Simulation summary

Mo(110) (clean) vs. a-HfO$_{2}$ (6.7 OH nm⁻²), initial uptake of MoCl5 after the inhibitor butylphosphonic acid (100 Pa; a layer with a one-molecule gap in each cell wherever it stays), precursor supplied at 10 Pa | transition-state theory on rev-vdW-DF2//r²SCAN+rVV10 (no better than guessing on published processes) (remark: this method missed its lab check on sticking probabilities; first steps on ideal surfaces, not a film's selectivity; one patch of a glass that a learned potential made; the limits are for a further step that takes 1 s or no time; this approach missed its lab check on selectivity; uptake on HfO2 is rough) | lower limit of log10 of the uptake rate on Mo(110) over that on HfO2 (250 °C): -4.7 | upper limit of log10 of the uptake rate on Mo(110) over that on HfO2 (250 °C): 0.5